| Compound | Symmetry | Case | Functional | Remark | Result |
|---|---|---|---|---|---|
| monoclinic hafnium dioxide | P2₁/c, #14 | niobium–fluorine complex (Nb_Hf–Fᵢ), charge -2, spin 1, about C1 symmetry, nucleus: F with 3 Hf at 2.19 to 2.40 Å and 5 O at 2.28 to 2.51 Å, part of the defect, 3.26 Å from the atom with the most spin | PBEsol on HSE06 geometries | - | atomic spin population (Voronoi partitioning) 0.009 electrons |
| bare Mo(110) surface | - | band of the antisymmetric deformation of CH3 bonded to C (4 modes per cell) at the reacting site after the step Ru(dmbd)(CO)3 → Ru(dmbd)(CO)2* + CO* (dmbd = 2,3-dimethylbutadiene), supercell cross-section 1.1 nm² | r2SCAN+rVV10 | the product may have lower forms | portion of the band attributable to the stated motion 79 % |
| 6-cation-layer free-standing (10-10) slab of hexagonal wurtzite ZnO (P63mc) | - | bare 2×1 supercell of 34 Å² with 1 Be substituting for Zn, dopants at mid-film | r2SCAN+rVV10 | not checked against measurements | solution energy (taking up wurtzite BeO and giving off wurtzite ZnO) 0.469 eV per Be; absolute change on doping in the vacuum-level difference between the two faces 0.08 eV |
| hafnon (hafnium orthosilicate) | - | boron–fluorine complex (B_Si–F_O), charge +1, spin 1/2, about Cs symmetry, nucleus: O with 1 B at 1.43 Å and 2 Hf at 2.38 to 2.50 Å, with the most spin | HSE06 hybrid DFT | - | PAW-sphere p spin population of the atom 0.650 electrons |
| SnSSe-on-SnSe₂ bilayer with the SnSSe layer ordered S-Sn-Se upward, in the intermediate stacking midway between AbC AbC and AbC BcA | - | site order bottom to top, uppercase = anion, coherently strained layers | HSE06-D3(BJ) on r2SCAN+rVV10 geometries | not checked against measurements; sensitive to the layer spacing, which this method didn't relax | bilayer energy minus that of the AbC AbC stacking sequence 39.90 meV per unit cell |
| α-cristobalite SiO₂(101) slab bearing 4.9 single silanols (≡Si-OH) per square nanometer of surface | - | band of the Hf-O stretch of O bonded to Hf and Y (one mode per cell) at the reacting site after the step Y-O-H* + HfCl4 → Y-O-HfCl3* + HCl (earlier: YCp3 binds at O-H and loses Cp as CpH, then H2O replaces the grafted group's Cp with OH, releasing CpH (twice)), supercell cross-section 1.6 nm² | r2SCAN+rVV10 | one OH had gained or lost an atom beforehand, which the equation doesn't show; the product may have lower forms | avg. bond length (stretching bonds) 1.837 Å; longitudinal Cartesian force constant between the bonded atoms 33.4 eV/Å² |
| rhombohedral lanthanum aluminum oxide | - | cobalt replacing aluminum, spin magnetic moments of 1 and 0 μB in charge states +1 and 0, respectively | HISS | such values missed their lab check | emission linewidth at 0 K for electron capture by the +1 charge state 0.55 eV |
| amorphous In-Zn-O with In:Zn = 1:2 | - | Zn atom (bonded to 3 O and 1 H; to 4 O without the defect; 1.82 Å from the defect) at an O vacancy holding one H (charge +1; as H on metal; the missing O was bonded to 4 Zn; nearest metals Zn at 1.8 Å, Zn at 1.8 Å, Zn at 2.0 Å, Zn at 2.4 Å and Zn at 3.1 Å) | LAK on r2SCAN geometries | such values missed their lab check; a learned potential made the glass | C_Q(⁶⁷Zn) 21.8 MHz |
| gas-phase ligand exchange Al(C₂H₅)₂(CH₃) + Al(CH₃)₃ → 2 Al(C₂H₅)(CH₃)₂ | - | - | ωB97X-D3(BJ) | - | distance between the Al and C atoms of the reacting bond in the first reactant 1.96 Å; first-reactant Mayer bond order for the Al–C bond that undergoes reaction 1.02; Hirshfeld atomic charge on aluminum in reactant 1 0.58 e; length of the aluminum–carbon bond that reacts in the second reactant 1.96 Å; Mayer bond order in reactant 2 of the Al–C bond involved in the reaction 1.05; Hirshfeld charge on Al in the second reactant 0.59 e |
| amorphous In-Ga-Zn-O (In:Ga:Zn = 3:1:1) | - | Ga atom (bonded to 4 O; to 5 O without the defect; 3.98 Å from the defect) at interstitial H (charge -1; as H on metal; nearest metals Ga at 1.8 Å, In at 1.9 Å, Zn at 3.0 Å, In at 3.4 Å and In at 3.4 Å) | r2SCAN meta-GGA | such values missed their lab check; a learned potential made the glass; usually not the lowest form at this charge | ⁷¹Ga quadrupole coupling C_Q (eQV_zz/h) -13.5 MHz; η_Q 0.25 |
| Si0.5Ge0.5(100)-(2×1), with one Cl on each dimer atom | - | O atom (in Cl2MoO2; bonded to Mo, and to Si of the surface) of reacted MoO2Cl2 (turned into Cl3MoO2 (with Cl from the slab, on Si)), coverage 0.82 per nm² | r2SCAN+rVV10 | one random arrangement of the alloy; other products may be lower | O-Mo bond distance 1.89 Å; O(adsorbate)-Si(surface) bond distance 1.64 Å; height above the topmost non-hydrogen atom of the adsorbate-free surface -0.5 Å |
| gas-phase dissociative ionization e⁻ + Pt(CO)3(PMe3) → Pt(CO)2(PMe3) + CO⁺ + 2 e⁻ | - | - | ωB97M-V//ωB97X-D3(BJ) | not checked against measurements | thermochemical onset at 0 K 14.93 eV |
| aluminium nitride | - | chromium replacing aluminum, charge 0, spin 3/2, about Cs symmetry, nucleus: Al with 4 N at 1.88 to 1.89 Å, 3.05 Å from the atom with the most spin | DD-PBE0 on HSE06 geometries | the isotropic part lacks core polarization | a_iso(²⁷Al) 5.18 MHz; ²⁷Al anisotropic hyperfine constant b (A∥ = a + 2b) 0.81 MHz |
| cubic boron monophosphide | - | carbon interstitial, zero net charge | DFT (PBEsol) | from a small supercell, whose images affect the defect strongly; the force constants are rough | spring constant for stretching between carbon and the closest boron atom 32.3 eV/Å²; spring constant along the C–P axis for each of the 2 nearest P atoms 20.9 eV/Å² |
| BiSbTe3 | P2/m | interstitial Mg, an ordered alloy | HSE06 + a hydrogenic model with r2SCAN's band mass | an unsure finite-size correction; a lower state may be missing; spin-orbit coupling matters here, and is left out; this method missed its lab check | (+2/+1) level relative to the valence band maximum 0.63 eV; (+2/+1) level's depth below the conduction band minimum 0.00 eV; (+1/0) level relative to the valence band maximum 0.63 eV; (+1/0) level's depth below the conduction band minimum 0.00 eV |
| the second transition state in the aqueous cleavage of the Si-Ge bond of Si(GeH3)2(OH)-GeH3 (a cluster model of SiGe) by F⁻ with NH4⁺ | - | 3 further explicit waters, etchant at 1 mol/L, its parts already together, associative path; at this point: Si-Ge breaks | B3LYP-D4/C-PCM | - | length of the Si–Ge bond to the leaving group 3.040 Å; imaginary frequency magnitude 41 1/cm |
| amorphous Ga2O3 | - | reaction Ga-O + HF → Ga-F + H-O of one molecule with one Ga-O bond, at one 1.79 Å bond picked for a low transition state, with the attacked Ga bonded to 4 O, and the leaving O to 2 Ga at an angle of 103° to the bond | r2SCAN+rVV10 | a learned potential made the glass | ZPE correction to the energy of the reactant complex (relative to the isolated molecule and pristine glass) 0.07 eV |
| TaCl5 adsorbed on fluorinated bixbyite Y2O3(111), with 3.1 bridging F per nm² | - | coverage 0.52 per nm², intact | rev-vdW-DF2//r2SCAN+rVV10 | not checked against measurements | adsorption energy (negative if bound) -2.74 eV |
| amorphous Ga-Zn-O with Ga:Zn = 1:2 | - | O atom (bonded to 1 Ga and 2 Zn; 2.00 Å from the defect) at interstitial H (charge -1; as a hydroxyl; nearest metals Ga at 2.3 Å, Ga at 2.5 Å, Ga at 2.5 Å, Zn at 3.0 Å and Zn at 3.5 Å) | LAK on r2SCAN geometries | such values missed their lab check; a learned potential made the glass; metals trap two of the electrons, and in HSE06 such forms are almost never as stable as charge +1 | ¹⁷O quadrupolar coupling constant C_Q 4.19 MHz |
| single layer of In₂Te₃ adopting an α-In₂Se₃-type lattice | - | in a form with sixfold metals and the middle anion off-centre, on the polar form's lattice | DFT (PBEsol) | not checked against measurements; the gap closes away from the polar form, so it's sensitive to the k-mesh | energy relative to the polar phase 27.18 meV per 5-atom cell |
| reaction Si2H6* → 2 SiH3* on Si-terminated tetragonal WSi2(112) precovered with 14.5 Si per nm² | - | cell cross-section 1.24 nm^2 | harmonic transition-state theory on r2SCAN+rVV10//rev-vdW-DF2 | the same calculation in rev-vdW-DF2 missed its lab check on clean surfaces' barriers; the layer rearranges into a lower form than its reference; the search may have missed a lower arrangement of the layer | log10 of the reaction probability per gas-surface collision at 300 °C -7.1 |
| amorphous In-Ga-O with In:Ga = 1:2 | - | O atom (bonded to 2 In and 1 Ga; 2.34 Å from the defect) at an O vacancy holding one H (charge -1; as H on metal; the missing O was bonded to 1 In and 2 Ga; nearest metals Ga at 1.5 Å, In at 1.6 Å, Ga at 2.3 Å, Ga at 3.3 Å and In at 3.4 Å) | HSE06 on r2SCAN geometries | such values missed their lab check; a learned potential made the glass; metals trap two of the electrons, and in HSE06 such forms are almost never as stable as charge +1 | ¹⁷O quadrupolar coupling constant C_Q 5.43 MHz |
| gas-phase ligand exchange TiH(N(CH3)2)2Cl + SiH4 → TiH2(N(CH3)2)2 + SiH3Cl | - | - | transition-state theory with Eckart tunneling on PBE0-D3(BJ)//ωB97X-D3(BJ) | not checked against measurements; a lower saddle may exist; one step's saddle wasn't found in DFT | log₁₀[k_∞(100 °C)/(cm³ molec⁻¹ s⁻¹)] -29.5; log₁₀[k_∞(200 °C)/(cm³ molec⁻¹ s⁻¹)] -26.2; log₁₀[k_∞(300 °C)/(cm³ molec⁻¹ s⁻¹)] -24.1; log₁₀[k_∞(400 °C)/(cm³ molec⁻¹ s⁻¹)] -22.6 |
| first transition structure for aqueous HF₂⁻ scission of the Si-Si bond of the silicon cluster model SiF₃-SiH(SiH₃)₂ | - | 3 further explicit waters, etchant at 1 mol/L, associative path; at this point: Si-F forms and H transfer | ωB97M-V/SMD//B3LYP-D4 | - | Wiberg bond index (WBI) for the Si-Si bond to the departing group 0.92; intrinsic atomic orbital partial charge on the central silicon atom 1.68 e; charge of the departing Si atom in the intrinsic atomic orbital basis -0.05 e; Si-F Wiberg bond order (forming bond) 0.16 |
| amorphous InGaZnO₄ cooled from the melt at 3 K/ps | - | O atom (of those within 4 Å) whose 1s level changes most at an O vacancy (charge +2) | LAK ΔSCF on r2SCAN geometries | not checked against measurements; a learned potential made the glass; without the cell's charged background, about 0.2 eV higher per unit of positive charge; some sites aren't minima in HSE06; some sites include a lasting rearrangement of the glass | average O 1s binding energy shift of the 4 O atoms coordinated by 1 In, 1 Ga and 1 Zn, with respect to the O average in the defect-free film 0.11 eV; average O 1s binding energy shift of the 4 O atoms coordinated by 1 In, 1 Ga and 2 Zn, with respect to the O average in the defect-free film 0.32 eV |
| Ta₂AlC | P6₃/mmc, #194 | palladium replacing carbon | r2SCAN meta-GGA | not checked against measurements | heat of solution of palladium (references: bulk Pd, diamond-phase carbon) 7.32 eV |
| CoSi₂(111) surface reaction CoH(PF₃)₄* → Co(PF₃)₄* + H* (Si-terminated slab, 6.1 at./nm² of preadsorbed Si) | - | cell cross-section 1.49 nm^2 | harmonic transition-state theory on r2SCAN+rVV10//rev-vdW-DF2 | the same calculation in rev-vdW-DF2 missed its lab check on clean surfaces' barriers; the barrier may be too low, as DFT didn't follow the whole path | log10 k_fwd (s⁻¹) at 200 °C 7.6; log10 k_fwd (s⁻¹) at 300 °C 8.4; log10 k_fwd (s⁻¹) at 400 °C 9.1; log10 of the reaction probability per gas-surface collision at 300 °C -3.1 |
| unsupported (001) nanosheet comprising 6 cationic layers of antipolar Pbca-HfO₂ | - | (hkl) on the 10.0 × 5.2 × 5.0 Å cell, no adsorbates, 1 Ti replacing Hf per 52 Å² in-plane cell, dopants in the first subsurface cation plane | PBEsol on r2SCAN+rVV10 geometries | not checked against measurements | dopant solution energy (rutile TiO₂ consumed, monoclinic HfO₂ formed) 0.254 eV per Ti; E_vac offset change vs. undoped film (dopant-side face − far face) -0.19 eV |
| reaction Co(acac)3* + H* → Co(acac)2* + Hacac* on Co/Si-terminated CoSi(100) precovered with 10.2 H per nm² | - | 1.56 nm² cell, Hacac: acetylacetone (enol), acac: acetylacetonate | rev-vdW-DF2 | this method missed its lab check on clean surfaces' barriers; the barrier may be too low, as DFT didn't follow the whole path; DFT didn't follow the whole path | E_a relative to separately adsorbed reactants 0.91 eV |
| Ti(CH₃)Cl₃(g) + 2 SiH₄(g) → TiSi₂(s) + 2 H₂(g) + CH₄(g) + 3 HCl(g) | - | - | rev-vdW-DF2 | this method missed its lab check, putting depositions too far uphill | electronic reaction energy ΔE_r 0.85 eV; ΔG_rxn (200 °C, each gas at 1 bar) -0.63 eV; ΔG_rxn (300 °C, each gas at 1 bar) -0.93 eV; ΔG_rxn (400 °C, each gas at 1 bar) -1.24 eV |
| HfZrO4 | Pc | C on O's site next to La on Hf's site, polar orthorhombic phase, Hf and Zr in alternate (001) planes, charge 0, spin 1/2, on the O site with 2 Hf and 2 Zr at a mean 2.19 Å, about C1 symmetry, nucleus: Hf with 6 O at 2.00 to 2.30 Å and 1 C at 2.17 Å, 2.17 Å from the atom with the most spin | DD-PBE0 on HSE06 geometries | this charge is never the stable one | atomic spin population (Voronoi partitioning) 0.021 electrons |
| gas-phase abstraction channel Co(tmeda)Cl₂ + NH₂ → Co(CH₃N(CH₃)CH₂CHN(CH₃)CH₃)Cl₂ + NH₃ | - | tmeda: tetramethylethylenediamine | PBE0-D3(BJ)//ωB97X-D3(BJ) | the same calculation in ωB97M-V missed its lab check on transition metals' reaction enthalpies; spin-contaminated | 298 K reaction enthalpy -62.4 kJ mol⁻¹ |